formula	space group	system	functional	result
rhombohedral Ca2RhAl3	R-3m	strontium on the calcium site, 1/8 substitution	r²SCAN	lattice parameter a 5.530 Å; c 13.49 Å; average of the 16 shortest interatomic distances from the doping site 3.308 Å; ΔV/V (per-atom volumes) 1.384 %
andalusite-type Al2GeO5	-	-	MACE-MPA-0 (machine-learned potential)	G_VRH 75.50 GPa; isotropic Young's modulus in the Voigt–Reuss–Hill (VRH) scheme 189.8 GPa; maximum zone-centre vibrational frequency of the computational cell 928.5 cm⁻¹; Poisson's ratio from the Hill-averaged bulk and shear moduli 0.257; polycrystalline longitudinal sound velocity 7.951 km/s; transverse sound velocity vt of the polycrystalline aggregate 4.545 km/s